Calculated properties

Sb on Si's site near the interface of pseudomorphic Si0.75Ge0.25 on Si(001), 2.0 Å into the Si from interface 1, at a site bonded to 4 Si / HSE06 hybrid DFT (remark: one site in one model; shallow levels aren't counted) / charge state with the lowest formation energy at every Fermi level in the Si0.75Ge0.25 gap 1 e
fluorinated monoclinic HfO2(-111) with a surface F density of 18.3 × 10¹⁴ cm⁻², Hf atom (bonded to 3 N and 5 C, and to F of the surface) of intact adsorbed HfCp(NMe2)3, at a coverage of 0.76/nm² / PBEsol ΔSCF on r2SCAN+rVV10 geometries (remark: its lab check passed, but had no case like this; the surface is metastable, as it has a lower form; a bond of the surface opens; less sure for a transition metal in a compound) / E_B(Hf 4f7/2) − E_B(substrate Hf 4f7/2) -1.14 eV
θ-Al2O3 (space group C2/m), Mg on Al's site next to a vacancy of O, charge 0, spin 1/2, on the O site with 3 Al at a mean 1.83 Å and the Al site with 6 O at a mean 1.93 Å, about C1 symmetry, nucleus: O with 3 Al at 1.74 to 1.89 Å, 1.74 Å from the atom with the most spin, the higher in isotropic coupling's size of 2 such / r2SCAN on HSE06 geometries (remark: this charge is never the stable one) / e²qQ/h for ¹⁷O 3.88 MHz / local spin population from Voronoi analysis 0.042 electrons
m-phase HfO2(001) contacted on both sides by Ti3AlC(001), C atom (bonded to 5 Ti at 2.00 to 2.17 Å; 2.1 Å from the defect's centre; 2.0 Å into the electrode from the electrode's outer plane) at a Ti vacancy (4.1 Å into the electrode from the electrode's outer plane) in a stack / LAK ΔSCF on r2SCAN geometries (remark: atoms' shifts narrowly missed their lab check; one small model of the interface; the stack's own moments are left out) / C 1s binding energy shift with respect to the same atom without the defect -0.46 eV
non-crystalline Ga-Zn oxide of metal composition Ga:Zn = 2:1, Ga atom (neighbours O at 1.86, 1.97, 2.04 and 2.09 Å; H at 1.60 Å; nearest metal Zn at 2.91 Å; 1.6 Å from the defect) at an O vacancy holding two H (charge 0; as two H on metals; the missing O was bonded to 2 Ga and 2 Zn; nearest metals Zn at 1.7 Å, Ga at 2.0 Å, Ga at 2.2 Å, Zn at 2.4 Å and Zn at 3.5 Å) / r2SCAN meta-GGA (remark: not checked against measurements; a learned potential made the glass; with the core hole its sign may differ) / initial-state ΔBE(Ga 1s) vs. the Ga mean in the defect-free film 0.20 eV / initial-state Ga 1s core-level binding energy shift relative to the same atom in the defect-free structure 0.07 eV
amorphous In-Ga-Zn-O (In:Ga:Zn = 3:1:1), O atom (bonded to 2 In, 1 Ga and 2 Zn; 3.61 Å from the defect) at interstitial H (charge +1; as a hydroxyl; nearest metals In at 2.4 Å, Zn at 2.5 Å, Zn at 2.6 Å, In at 2.6 Å and In at 2.6 Å) / LAK on r2SCAN geometries (remark: such values missed their lab check; a learned potential made the glass) / electric quadrupole coupling constant C_Q of the O-17 nucleus -1.61 MHz
polar orthorhombic (Pca21) ZrO2 with Ce on 6.25% of the cation sites, (001) film at +3% biaxial strain, one quasi-random Zr30Ce2O64 cell, uniform polarization reversal with the polar and spacer layers swapping roles / DFT-LDA (remark: not checked against measurements) / ferroelectric switching barrier 12.4 meV per formula unit / end-point energy difference of the switching path (final minus initial) at fixed dopant arrangement 0.0 meV per formula unit / spontaneous polarisation along c, taken as half the switched charge 43.6 μC/cm²
aluminum nitride (AlN), Ti-Zr pair (Ti(Al)–Zr(Al)), charge -1, spin 1/2, about Cs symmetry, nucleus: Al with 4 N at 1.85 to 1.91 Å, 4.08 Å from the atom with the most spin, mean of 2 alike / r2SCAN on HSE06 geometries (remark: the ground state is unsure; the isotropic part lacks core polarization) / ²⁷Al isotropic hyperfine coupling constant -8.22 MHz / b(²⁷Al) = (A_∥ − A_iso)/2 1.35 MHz
clean (111) surface of iridium, band of the rock of CH3 bonded to Al (mixed with the Al-C stretch of CH3 bonded to Al; 2 modes per cell) at the reacting site before the step Cl* + AlMe2* → AlMe2Cl (earlier: AlMe2Cl monomer dissociates at its bond to Cl), simulation cell of 1.0 nm² / r2SCAN+rVV10 (remark: such values missed their lab check in r2SCAN+rVV10) / harmonic wavenumber of the lowest mode in the band 630 cm-1 / highest harmonic frequency in the band 660 cm-1
S adsorbed on clean Rh(111), coverage 12.1 nm⁻², cell area 0.75 nm² / rev-vdW-DF2//r2SCAN+rVV10 (remark: a rebuilt layer, which a real surface needn't reach; r2SCAN+rVV10 missed its lab check on level shifts; r2SCAN+rVV10's magnetism here may be an artefact) / work function (WF) 5.03 eV / ΔΦ relative to the unmodified surface -0.41 eV
HCl adsorbed on Si-terminated PtSi(011) (axes b < a < c) precovered with 7.6 Pt per nm², 1.58 nm² cell / RPBE//rev-vdW-DF2 (remark: the same calculation in rev-vdW-DF2 missed its lab check on clean surfaces; an adsorbed state may be short-lived; the layer has a lower arrangement that the search missed; it binds differently on the clean surface) / weakening of adsorption relative to the clean surface (positive if weaker) 0.07 eV
β-Si3N4(0001) with 6.0 NH2/nm² and 6.0 NH/nm², band of the bend of NH bonded to two Si (2 modes per cell) at the reacting site before the step N-H* + Si(nPr)Cl3 → N-Si(nPr)Cl2* + HCl, simulation cell of 1.5 nm² / GGA-PBEsol (remark: not checked against measurements; rough, from few k-points) / infrared intensity per cell, sum of the two in-plane polarizations 440 km/mol
SiO2 on 4H-SiC(11-20), Si atom (bonded to 2 O at 1.64 to 1.68 Å, 1 C at 1.94 Å and 1 Si at 2.52 Å; 1.5 Å from the defect's centre; 0.9 Å into the amorphous SiO2 from the interface) at an O vacancy (charge 0; 2.2 Å into the amorphous SiO2 from the interface) in a stack / r2SCAN ΔSCF on HSE06 geometries (remark: atoms' shifts narrowly missed their lab check; one small model of the interface; the frozen core made Si's shifts 12% too large in test molecules; includes this model's interface dipole) / Si 2p XPS chemical shift from the mean binding energy in the defect-free 4H-SiC interior 1.15 eV
amorphous InGaZnO4 with one O atom replaced by F, O site, originally CN = 3 with r(O–Ga) = 1.84, 1.88 Å and r(O–Zn) = 2.03 Å / r2SCAN meta-GGA (remark: a learned potential made the glass; not checked against measurements; one site in one model; one of its charges may have a lower form; includes a lasting rearrangement of the glass; in a larger cell the conduction band may take its electrons) / (+1/-1) defect level below the bottom of the conduction band -1.34 eV
amorphous In-Ga-Zn oxide (In:Ga:Zn = 4:1:1), In atom (bonded to 5 O; 3.02 Å from the defect) at interstitial H (charge +1; as a hydroxyl; nearest metals Ga at 2.7 Å, In at 2.7 Å, In at 2.8 Å, In at 2.9 Å and In at 3.0 Å) / r2SCAN meta-GGA (remark: such values missed their lab check, which had only other elements; a learned potential made the glass; includes a lasting rearrangement of the glass) / ¹¹⁵In quadrupolar coupling constant C_Q 222 MHz / η (EFG) 0.74
α-cristobalite SiO2(101) with a single-silanol surface concentration of 4.9 × 10¹⁴ cm⁻², reaction O-WF5* + Me2NNH2 → O-WF4(NHNMe2)* + HF (co-reactant's ligand exchange; following O-H* + WF6 → O-WF5* + HF; the grafted W is bonded to one O of the surface), simulation cell of area 1.63 nm² / RPBE//r2SCAN+rVV10 (remark: r2SCAN+rVV10 missed its lab check on barriers) / energy barrier relative to the adsorbed reactants 1.91 eV / transition-state energy relative to the separated reactants 1.42 eV / ΔE‡_rev (adsorbed products → TS) 1.13 eV